* TiNbP2 (space group P-6m2), pressure: 6 GPa: r2SCAN density of states within about 0.2 eV of the Fermi level 0.603 states/eV per atom, mean Fermi velocity 3.963 10⁵ m/s
* SnReTe4 (space group P-6m2): rev-vdW-DF2 density of states within about 0.2 eV of the Fermi level 0.718 states/eV per atom
* Sn3Ge3Si4 (space group Imm2): PBE density of states within about 0.2 eV of the Fermi level 0.082 states/eV per atom
* Ti2Ru3Al3 (space group P-4m2), (100) plane strained biaxially by +1.6%: PBEsol density of states within about 0.2 eV of the Fermi level 0.518 states/eV per atom
* SiSn (space group P-3m1): PBEsol density of states within about 0.2 eV of the Fermi level 0.275 states/eV per atom, mean Fermi velocity 4.806 10⁵ m/s
* Hf3TiN2 (space group Amm2), -1.2% [001] uniaxial strain: PBEsol density of states within about 0.2 eV of the Fermi level 0.438 states/eV per atom, energy relative to the unstrained cell 2.385 meV/atom, uniaxial stress, positive in tension -4.231 GPa
* PtInTl (space group F-43m), at the lattice parameters of PtInAl: r2SCAN density of states within about 0.2 eV of the Fermi level 0.325 states/eV per atom, mean Fermi velocity 12.77 10⁵ m/s
* LaLi2In (space group Fm-3m): r2SCAN density of states within about 0.2 eV of the Fermi level 0.234 states/eV per atom, mean Fermi velocity 4.212 10⁵ m/s
* CoNiSi2 (space group Pmn21), under biaxial strain of +3% in the (100) plane, other dimensions fixed: PBEsol density of states within about 0.2 eV of the Fermi level 0.380 states/eV per atom, energy relative to the unstrained cell 27.07 meV/atom, mean in-plane stress, positive in tension 11.61 GPa
* CoAl (space group R-3m), (0001) plane strained biaxially by -0.5%: r2SCAN+rVV10 density of states within about 0.2 eV of the Fermi level 0.607 states/eV per atom, mean Fermi velocity 3.518 10⁵ m/s, spin polarisation near the Fermi level -48.89 %, largest spin moment on one atom 1.785 μB
* NbWS4 (space group P-6m2): SCAN density of states within about 0.2 eV of the Fermi level 0.404 states/eV per atom
* Al4PNS3 (space group P-6m2): PBE (remark: doubtful) density of states within about 0.2 eV of the Fermi level 0.152 states/eV per atom
* Li3SeS2 (space group P4/mmm), pressure: 10 GPa: r2SCAN density of states within about 0.2 eV of the Fermi level 0.240 states/eV per atom
* NbPtTe4 (space group P2/m): PBE+D3(BJ) density of states within about 0.2 eV of the Fermi level 0.645 states/eV per atom
* ZrSeTe (space group P3m1): rVV10 density of states within about 0.2 eV of the Fermi level 0.254 states/eV per atom, mean Fermi velocity 4.209 10⁵ m/s
* CuCo2AlO4 (space group C2/m), (001) plane strained biaxially by -0.75%: PBE density of states within about 0.2 eV of the Fermi level 0.343 states/eV per atom, energy relative to the unstrained cell 1.198 meV/atom, mean in-plane stress, positive in tension -2.495 GPa
* NbWMo2 (space group Pm), (001) plane strained biaxially by -3%: PBEsol density of states within about 0.2 eV of the Fermi level 0.460 states/eV per atom
* Zn2Al3 (space group C2/m), (100) plane strained biaxially by -1%: PBEsol density of states within about 0.2 eV of the Fermi level 0.355 states/eV per atom, energy relative to the unstrained cell 1.121 meV/atom, mean in-plane stress, positive in tension -1.192 GPa
* Ti2MoWCN (space group Imm2), under biaxial strain of +1.5% in the (001) plane, other dimensions fixed: LDA density of states within about 0.2 eV of the Fermi level 0.849 states/eV per atom
* α-CsCrCl3 (space group P63/mmc), no spin: PBE density of states within about 0.2 eV of the Fermi level 1.967 states/eV per atom
* rutile VO2 (space group P42/mnm), +1% biaxial strain in the (001) plane, other dimensions held: PBEsol (remark: doubtful) density of states within about 0.2 eV of the Fermi level 0.802 states/eV per atom, energy relative to the unstrained cell 2.942 meV/atom, mean in-plane stress, positive in tension 5.474 GPa
* Mn2CoSn (space group F-43m): PBEsol density of states within about 0.2 eV of the Fermi level 1.392 states/eV per atom, mean Fermi velocity 2.039 10⁵ m/s, spin polarisation near the Fermi level -55.11 %, largest spin moment on one atom 2.969 μB
* Ti3V2N5 (space group R-3m), pressure: 20 GPa: TPSS (remark: doubtful) density of states within about 0.2 eV of the Fermi level 0.458 states/eV per atom
* NbMoTe4, 2D sheet: PBEsol density of states within about 0.2 eV of the Fermi level 0.749 states/eV per atom
* TaNbCN (space group P-6m2), +2% biaxial strain in the (0001) plane: revTPSS density of states within about 0.2 eV of the Fermi level 0.518 states/eV per atom
* WSnSSe3 (space group P3m1): PBEsol density of states within about 0.2 eV of the Fermi level 0.361 states/eV per atom
* Zr2MoRu3Si3 (space group Amm2), -1% [100] uniaxial strain: r2SCAN density of states within about 0.2 eV of the Fermi level 0.554 states/eV per atom, energy relative to the unstrained cell 0.673 meV/atom, uniaxial stress, positive in tension -1.455 GPa
* Fe3Ni5 (space group Pmm2), (001) plane strained biaxially by +1%: LDA density of states within about 0.2 eV of the Fermi level 1.061 states/eV per atom, spin polarisation near the Fermi level -65.14 %, largest spin moment on one atom 2.606 μB
* Cu2AgF3 (space group P-3m1): r2SCAN (remark: doubtful) density of states within about 0.2 eV of the Fermi level 0.573 states/eV per atom, spin polarisation near the Fermi level -83.30 %
* full-Heusler Ni2MnSn: LDA density of states within about 0.2 eV of the Fermi level 0.704 states/eV per atom, mean Fermi velocity 4.062 10⁵ m/s, spin polarisation near the Fermi level -29.87 %, largest spin moment on one atom 3.295 μB
* NbWO5 (space group Amm2): PBE density of states within about 0.2 eV of the Fermi level 0.464 states/eV per atom
* Sr2TaSnO6 (space group P4/mmm): AM05 density of states within about 0.2 eV of the Fermi level 0.385 states/eV per atom